Simulation summary

| Formula | System | Method | Remark | Result |
|---|---|---|---|---|
| C6H6-precovered Mo(110) (1.1 C6H6 per nm²) with adsorbed NH2NH | surface cell area 1.75 nm² | RPBE//rev-vdW-DF2 | the same calculation in rev-vdW-DF2 missed its lab check on clean surfaces | formation energy w.r.t. NH3(g) + H2(g) 0.70 eV |
| ligand redistribution GaH2F(g) + AlH3(g) → GaH3(g) + AlH2F(g) | - | CCSD(T)//ωB97X-D3(BJ) | not checked against measurements | enthalpy of reaction at 298 K -90.5 kJ/mol |
| face-centered cubic gold | V_Au-mediated In_Au diffusion, path: the lowest for long-range travel | DFT (PBEsol) | a rival form or path lies close; this method missed its lab check | lowest principal component of the activation elastic dipole tensor, transition state minus the orientation average of the ground state (positive if the crystal expands) 0.9 eV; ΔP_2 (ΔP_1 ≤ ΔP_2 ≤ ΔP_3), principal values of the saddle-point elastic dipole minus the orientation-averaged ground-state dipole, positive = expansive 1.5 eV; largest eigenvalue of ΔP_ij = P_ij(saddle) − ⟨P_ij(ground state)⟩ averaged over orientations (positive for lattice expansion) 6.9 eV |
| low-k organosilicate glass (SiCOH) with a 1:3 CH3:Si ratio (Si30C10O55H30 supercell) | reaction Si-O + HBr → Si-Br + H-O of one molecule with one Si-O bond, encounter complex before reaction at one typical 1.61 Å bond, first shell of attacked Si: 4 O, of departing O: 2 Si, angle at O 138° | r2SCAN+rVV10 | the glass is a bond-switching model | Bader charge on the attacked Si atom 3.26 e; Bader charge q(O) of the leaving atom -1.64 e; Bader charge on the Br atom of the molecule -0.20 e; q_Bader(transferred H) 0.19 e |